Calculated properties

Formula & Space group & Theory & Remark & Result \\
\hline
beta′-Gd$_2$Mo$_3$O$_{12}$ & - & r2SCAN+U & the magnetic order is undecided & net moment 0.00 μB per atom \\
Sc$_3$RhC$_4$(110) surface & C2/m & DFT (r2SCAN) & - & work function 3.54 eV \\
Ca$_2$IrO$_5$ & Pnma & r2SCAN+rVV10 & - & shear modulus 57 GPa; Young's modulus 144 GPa \\
RhPt$_3$ & I4/mmm & DFT (r2SCAN) & - & density 19.07 g/cm³; energy above competing phases -2 meV/atom; cohesive energy 5.65 eV/atom; states at Fermi level 1.27 per eV per atom \\